Computed values

Formula & System & Method & Remark & log10(r$_{fwd}$ / s⁻¹) per site at 250 °C, reverse reaction neglected \\
\hline
bare W(110) & reaction Hf(MeCp)2Me(OMe) → Hf(MeCp)2(OMe)* + Me* (Hf(MeCp)2Me(OMe) = methoxo(methyl)bis(methylcyclopentadienyl)hafnium) at a full inhibitor layer of acetylacetone (enol) (bound by Hacac → C5H7O2* + ½ H2; 2.7 per nm²), less one molecule per cell,, 1.48 nm² cell, gas at 10 Pa & transition-state theory on optB88-vdW//r²SCAN+rVV10 & not checked against measurements; no saddle was found; the products lie above the transition state; with estimated vibrations & -0.8 \\